First-principles data

polar orthorhombic (Pca21) HfO2 with Y on 12.5% of the cation sites, Si on 6.25% of the cation sites and compensating vacancies on 3.12% of the O sites (stress-free, one quasi-random Hf26Y4Si2O62 cell) was studied in r2SCAN+rVV10 (remark: not checked against measurements; the polar phase is strongly distorted), where its Hill bulk modulus equals 161 GPa and its Hill shear modulus equals 83 GPa.

polar orthorhombic (Pca21) ZrO$_2$ with Ce on 12.5% of the cation sites (0 GPa, Zr$_{28}$Ce$_4$O$_{64}$ quasirandom supercell, single configuration) was studied in r2SCAN+rVV10 (remark: not checked against measurements), where its Hill bulk modulus equals 208 GPa and its Hill shear modulus equals 99 GPa.